[r2SCAN+rVV10] C₄H₂N₂O₄ (P2₁2₁2₁, orthorhombic): NN H–N separation = 1.02 Å, NN C–O separation = 1.20 Å
[r2SCAN] Ca1 Rh4 Si2 (P4₂/mnm, tetragonal): NN Rh–Si separation = 2.44 Å, NN Ca–Si separation = 2.91 Å
[r2SCAN] Ag1 Ni2 Sn4 (R-3m, rhombohedral): NN Ni–Sn separation = 2.59 Å, NN Ni–Ag separation = 2.69 Å
[r2SCAN] Pu2Br2F3 (C2/m): NN Pu–F separation = 2.41 Å, NN Pu–Br separation = 3.06 Å
[r2SCAN] Mg3 S4 Sc1 (I4/mmm, tetragonal): NN Mg–S separation = 2.58 Å, NN Sc–S separation = 2.60 Å
[r2SCAN+rVV10] Al2 Mg2 S5 (P-3m1, trigonal): NN Al–S separation = 2.16 Å, NN Mg–S separation = 2.53 Å
[r2SCAN] Ce3 N5 P1 (I4/mcm, tetragonal): NN P–N separation = 1.65 Å, NN Ce–N separation = 2.41 Å
[r2SCAN+rVV10] C₈H₃₀N₄O₁₂P₄ (P-1, triclinic): NN H–O separation = 1.00 Å, NN H–N separation = 1.03 Å, NN C–H separation = 1.09 Å, NN C–N separation = 1.48 Å, NN P–O separation = 1.50 Å